DFT results

Ti5B2C4 (space group R-3m) / GGA-PBE / density: 4.55 g/cm³ / energy above competing phases: 226 meV/atom / cohesive energy: 7.06 eV/atom / states at Fermi level: 0.46 per eV per atom
1T-ZrS2 (space group P-3m1) / GGA-PBE / density: 3.24 g/cm³ / energy above competing phases: -52 meV/atom / cohesive energy: 5.67 eV/atom; vs experiment: density 3.87 g/cm³ (C6 (CdI2 type), 298 K), cohesive energy 5.98 eV per atom (heats of formation)
CuFeO(PO4) (space group C2/c) / r²SCAN / density: 4.35 g/cm³ / cohesive energy: 5.03 eV/atom
RbTaTe3 (space group P63/mmc) / HSEsol / density: 6.12 g/cm³
Fe4HfN5 (space group I-4) / r²SCAN / density: 6.68 g/cm³ / cohesive energy: 5.37 eV/atom / states at Fermi level: 0.333 per eV per atom
Ge5As2Te8 (space group P-3m1) / r²SCAN+rVV10 / density: 6.33 g/cm³ / energy above competing phases: 24 meV/atom / cohesive energy: 3.11 eV/atom / states at Fermi level: 0.00 per eV per atom; vs experiment: density 6.31 g/cm³ (trigonal, X-ray density)
HfPdSi (space group Pnma) / r²SCAN / density: 10.81 g/cm³ / energy above competing phases: -82 meV/atom / cohesive energy: 6.02 eV/atom / states at Fermi level: 0.06 per eV per atom
TlNbSe3 (space group P63mc) / r²SCAN+rVV10 / density: 6.60 g/cm³ / energy above competing phases: 81 meV/atom / cohesive energy: 4.14 eV/atom / states at Fermi level: 0.13 per eV per atom